Computed values

crystal, space group, theory, interband imaginary permittivity ε″ at 0.5 eV, interband imaginary permittivity ε″ at 0.75 eV, interband imaginary permittivity ε″ at 1 eV, interband imaginary permittivity ε″ at 1.25 eV, interband imaginary permittivity ε″ at 1.5 eV, interband imaginary permittivity ε″ at 2 eV
orthorhombic CaZn2AlSi, Imm2, r²SCAN, 23, 18, 8.9, 14, 12, 19